First-principles data

a study of an altermagnet's splitting in HSE06 (with r²SCAN+U's k-mesh correction) run on Ni₂(AsO₄)Cl (space group I4₁/amd) finished: HSE06-calculated average altermagnetic (AM) splitting of opposite-spin bands = 0.043 eV
r²SCAN+D4 run on gold(I,III) chloride (AuCl₂) (space group C2/c), no spin finished: formation enthalpy = -0.40 eV/atom
GGA-PBE run on SrLuCuS₃ (space group Cmcm) finished: net magnetic moment μ = 0.00 μB/atom
r²SCAN run on LiIrCdH6 (space group F-43m) finished: incompressibility = 66 GPa
GGA-PBE run on Rh₂Ir₃Si₃ (space group Pbam), no spin finished: ρ_calc = 13.11 g cm⁻³, cohesive energy = 6.48 eV/atom, electronic density of states at the Fermi level N(E_F) = 0.43 per eV per atom
r²SCAN run on BiAlIrO₆ (space group P3̄1c) finished: largest local moment = 1.01 μ_B, μ_0M = 0.00 T, magnetic energy difference ΔE = E_other − E_FM (lowest-energy other order) = -84.5 meV per magnetic atom
r²SCAN+U run on Sr2TiVO6 (space group I4/mmm) finished: average volume per atom = 11.7 A^3/atom
HSE06 run on lithium nitride (Li₃N) (space group P6/mmm) finished: calculated direct band gap = 2.22 eV
r²SCAN+U run on thallium manganese chloride (TlMnCl₃) (space group P4/mbm) finished: ρ_calc = 4.81 g cm⁻³, signed distance to the hull of all other phases (positive above) = 11 meV per atom [experimental value: TlMnCl3 (phase not stated): density 4.76 g/cm³ (immersion in toluene)]
r²SCAN run on Fe3Ir (space group P4/mmm) finished: largest local moment = 3.08 μ_B, μ_0M = 2.18 T, absolute value of the spin polarization at E_F = 12 %, magnetic energy difference ΔE = E_other − E_FM (lowest-energy other order) = 183.6 meV per magnetic atom
GGA-PBE run on CsYHgSe₃ (space group Cmcm) finished: net magnetic moment μ = 0.00 μB/atom
HSE06 run on Ga₄AlAs₅ (space group I4̄) finished: calculated direct band gap = 1.66 eV [experimental value: Al0.2Ga0.8As (alloy, F-43m): band gap 1.76 eV (film, low temperature, -400 mV bias, photocurrent onset)]